SnBa₄Te₃S₁₂ (Pm, monoclinic)
functional: r²SCAN
remark: doubtful: it includes the strain energy of another functional's geometry
mixing enthalpy with respect to Pnma BaTeS₃ and Pnma BaSnS₃: 38.85 meV per atom